Within r2SCAN+rVV10, pentakis(dimethylamido)tantalum adsorbed on a full inhibitor layer of acetylacetone (enol) (bound by Hacac → C5H7O2* + ½ H2; 2.7 per nm²), less one molecule per cell, on clean W(110) (lateral cell area: 1.48 nm²) (remark: not checked against measurements) is found to have a molecular adsorption energy (negative if bound) of -1.11 eV. Acetic acid adsorbed on methylated a-SiO2 (SiOCH model) with 2.8 Si-CH3 and 1.4 OH per nm² (lateral cell area: 1.45 nm²) was studied in rev-vdW-DF2//r2SCAN+rVV10 (remark: not checked against measurements; a lower, reacted state exists; one patch of a glass that a learned potential made; the slab may have a lower form), where its molecular adsorption energy (negative if bound) equals -0.79 eV. Bis(2,4-dimethylpentadienyl)ruthenium adsorbed on a full inhibitor layer of acetic acid (bound by AcOH → C2H3O2* + ½ H2; 7.6 per nm²) on clean Ru(0001) (lateral cell area: 1.57 nm²) was studied in optB88-vdW//r2SCAN+rVV10 (remark: not checked against measurements), where its molecular adsorption energy (negative if bound) equals -0.67 eV. Trimethoxy(propyl)silane adsorbed on β-Si3N4(0001) with 6.0 OH and 6.0 NH per nm² (1.50 nm² cell) was studied in optB88-vdW//r2SCAN+rVV10 (remark: not checked against measurements; the slab has a lower form), where its molecular adsorption energy (negative if bound) equals -1.23 eV.